Calculated properties

We ran PBE+D3(BJ) on WSnSSe$_{3}$ in P3m1 and found that its electronic density of states near the Fermi level (within about 0.2 eV) is 0.358 states/eV per atom.